r2SCAN meta-GGA gives monoclinic Ba6Ge2N [P21/c, no. 14] a germanium electric field gradient (Vzz) of 3.08 ×10²¹ V/m², a (Vxx − Vyy)/Vzz at the Ge site of 0.70, a modulus of the germanium nuclear quadrupole coupling e²Qq/h of 14.6 MHz, a highest nuclear quadrupole resonance frequency of germanium of 2.33 MHz, a nitrogen electric field gradient (Vzz) of -0.49 ×10²¹ V/m² and a (Vxx − Vyy)/Vzz at the N site of 0.88.